## Al1 C1 Hf1 W1 [P$\bar{6}$m2]
PET-OMAD-S (machine-learned potential) results
remark: without LO-TO splitting
maximum zone-center phonon frequency (no LO-TO splitting): 656 cm⁻¹

## B1 Ga1 P2 [P3m1]
PET-OMat-S (machine-learned potential) results
remark: doubtful
orientation-averaged phonon thermal conductivity at 300 K: 44.33 W/mK
in-plane (⊥ c) lattice thermal conductivity at 300 K: 45.56 W/mK
phonon thermal conductivity along the c-axis at 300 K: 41.87 W/mK
average κ$_{L}$ at 300 K (isotopically pure): 46.84 W/mK

## Li1 N2 P1 [I$\bar{4}$2d], +2% strain along the [100] axis, no transverse cell relaxation
AM05 results
remark: doubtful
hole conductivity effective mass (directional harmonic mean): 1.214 m₀

## Al1 Co2 Nb1 [P4/mmm]
SevenNet-0 (machine-learned potential) results
formation energy: -0.38 eV per atom